Mg2In2SeS4 [P-3m1] was studied in rev-vdW-DF2, where its cell volume per atom equals 23.2 Å^3/atom.